{"formula": "Ti4O7", "sg": "P-1", "xc": "B3LYP", "spin magnetic moment μS on the titanium atom [μB]": 0.66}